## cyclo-C(CH<sub>3</sub>)N(CH<sub>3</sub>)SiN(CH<sub>3</sub>) adsorption structure on Co(0001)
optB88-vdW//rev-vdW-DF2 results
remark: the same calculation in rev-vdW-DF2 missed its lab check
formation energy (against CH4(g), NH3(g), SiH4(g) and H2(g)): 2.60 eV

## BHOH adsorbed on Mo(111)
optB88-vdW//rev-vdW-DF2 results
remark: the same calculation in rev-vdW-DF2 missed its lab check
formation energy (against BH3(g), H2O(g) and H2(g)): -2.85 eV

## CH<sub>2</sub>C(O)CHC(O)CHO* on Cu(111)
rev-vdW-DF2 results
remark: this method missed its lab check; some starts fell apart, so it may be short-lived
formation energy (against CH4(g), H2O(g) and H2(g)): 7.50 eV

## nitrogen-on-oxygen substitutional defect in amorphous indium-gallium-zinc oxide (In:Ga:Zn molar ratio of 3:1:1), at an O site originally bonded to In at 2.12 Å, In at 2.24 Å, In at 2.34 Å, In at 2.37 Å, Fermi level at the conduction band minimum, against ½N2 and ½O2
DD-PBE0 results
remark: a learned potential made the glass; not checked against measurements, and a related check on crystals missed; one site in one model; includes a lasting rearrangement of the glass
formation energy (charge +1): 5.15 eV

## CH2CHCCH2 adsorbed on Rh(111)
optB88-vdW//rev-vdW-DF2 results
remark: the same calculation in rev-vdW-DF2 missed its lab check
formation energy (against CH4(g) and H2(g)): 2.99 eV

## Ni(acac) adsorbed on Ni/Si-terminated NiSi(111), acac: acetylacetonate
RPBE//rev-vdW-DF2 results
remark: the same calculation in rev-vdW-DF2 missed its lab check
formation energy (against Ni(s), CH4(g), H2O(g) and H2(g)): 5.03 eV

## molecular O<sub>2</sub> interstitial defect in low-density a-InGaZnO<sub>4</sub> (4.75 g/cc), at a site beside a void where it rests at charge 0 as a triplet O2 molecule, with O bonded to no metal, and O bonded to no metal, Fermi level at the conduction band minimum, against O2 gas
HSE06 (relaxed in HSE06) results
remark: a learned potential made the glass; not checked against measurements, and a related check on crystals missed; without dispersion; one site in one model; includes a lasting rearrangement of the glass
formation energy (charge -2): -0.47 eV

## CH<sub>2</sub>OH/Ru(0001) with 1.3 preadsorbed C6H5C2H5 per nm², 1.59 nm² cell, PhEt: ethylbenzene
RPBE//rev-vdW-DF2 results
remark: the same calculation in rev-vdW-DF2 missed its lab check on clean surfaces
formation energy (against CH4(g), H2O(g) and H2(g)): 1.89 eV